First-principles data

With GFN1-xTB (tight binding), we obtain for tetragonal Ge6PbSi (I-4) a computed band gap of 0.0 eV. With HISS, we obtain for the (101) face of tetragonal B2FeMn2 (P4/mbm) (7.7 Å thick film) a computed band gap of 0.0 eV. Calculations on a sheet of WSeTe (C2/m) (4 layers) with rev-vdW-DF2 yield a computed band gap of 0.0 eV. Calculations on cubic Cr3W (Fm-3m) with r2SCAN yield a computed band gap of 0.0 eV.